Computed values

r2SCAN0 gives K2Si2O5 in Cc a calculated band gap of 7.29 eV.